* tau-Co₂₃B₆, (100) surface plane, outermost layer half a layer of Co, subsurface B: r²SCAN magnetic moment within the atomic spheres of the uppermost Co atoms 2.18 Bohr magnetons
* YVO₃ (Pnma), (100) surface plane, outermost layer 2 O, subsurface Y: r2SCAN+U magnetic moment within the atomic spheres of the uppermost V atoms 1.43 Bohr magnetons